Simulation summary

InGaZnO4 (space group No. 10), S substituting for O, Ga and Zn ordered in rows, charge +3, spin 1/2, on the O site with 3 In and 1 Zn at a mean 2.12 Å, about C1 symmetry, nucleus: Ga with 5 O at 1.86 to 2.15 Å, 4.13 Å from the atom with the most spin by hybrid DFT (HSE06) (remark: this charge is never the stable one) => ⁶⁹Ga nuclear quadrupole coupling eQV_zz/h 10.0 MHz, electric field gradient asymmetry parameter 0.28, N↑ − N↓ in the atom's Voronoi cell 0.000 electrons